Computed values

We ran HSE06-D3(BJ)//r²SCAN+rVV10 on the etch step (*Si)CH3 + H(g) → *Si• + CH4(g) (H• breaking the last C-Si back bond, from the C side; once the site has reacted with 2 H2) on 4H-SiC(000-1), with one H on each top C atom (0.98 nm² cell) (remark: may include the relief of strain in an etched pit; on the hexagonally stacked one of this polytype's two terraces) and found that its computed post-step slab gap (thin slab, incl. surface states, free of gaseous products) is 1.38 eV, its slab HOMO energy vs. vacuum after reaction, with any gas-phase product removed is -2.54 eV and its bottom of the slab's unoccupied states relative to vacuum at the end of the step, with any evolved gas removed is -1.16 eV.
We ran HSE06-D3(BJ)//r²SCAN+rVV10 on the reaction Si-O-H* + LaCp3 → Si-O-La(C5H5)2* + CpH (next cycle's ligand exchange; following O-H* + SiCl4 → O-SiCl3* + HCl and then O-SiCl3* + H2O → O-SiCl2(OH)* + HCl and then O-SiCl2(OH)* + H2O → O-SiCl(OH)2* + HCl and then O-SiCl(OH)2* + H2O → O-Si(OH)3* + HCl; the grafted Si is bonded to one O of the surface) on α-cristobalite SiO2(101) with a single-silanol density of 4.9 nm⁻² (A_cell = 1.63 nm²) and found that its computed initial band gap Eg of the thin slab with its surface states is 7.65 eV, its ε_HOMO of the starting slab relative to the vacuum level is -8.90 eV, its lowest unoccupied eigenvalue of the slab prior to the step (E_vac = 0) is -1.25 eV, its computed band gap of the thin slab at the transition state (surface states included) is 3.91 eV, its computed E_LUMO − E_HOMO of the thin slab after the step (surface states counted, any volatile product removed) is 4.38 eV and its slab HOMO energy vs. vacuum after reaction (any gas-phase product removed) is -5.89 eV.
We ran r²SCAN+rVV10 on the etch step (*Si)2(*SiH)SiH + Br(g) → (*Si)2(*SiH)Si• + HBr(g) (Br• taking H) on Si(100)-(2×1), with one H on each dimer atom (1.18 nm² cell) (remark: its k-points omit Γ, so the gap may be too wide) and found that its computed energy gap Eg of the thin slab with its surface states prior to the reaction is 1.69 eV and its computed post-step slab gap (thin slab, incl. surface states, free of gaseous products) is 1.12 eV.
When the etch step (*NH)2(*O)Si(OH) + HF(g) + H2O(g) → (*NH)2(*O)SiF + H2O(g) + H2O(g) (HF replacing OH, with H2O as the proton's relay) on NH2/OH/NH-terminated a-Si2N2O (1.7, 3.4 and 3.4 groups/nm², respectively) (reacting Si: initial d(Si-O) = 1.62, 1.66 Å, d(Si-N) = 1.70, 1.73 Å, 1.62 Å bond broken, 1.18 nm² supercell) is calculated with HSE06-D3(BJ)//r²SCAN+rVV10 (remark: one patch of a glass that a learned potential made; one site of one small amorphous model; the surface is metastable, as it has a lower form), the computed energy gap Eg of the thin slab with its surface states prior to the reaction is 5.19 eV, the position of the slab's highest filled level prior to reaction, with the vacuum level set to zero is -6.25 eV and the vacuum-referenced lowest unoccupied eigenvalue of the slab prior to the step is -1.06 eV.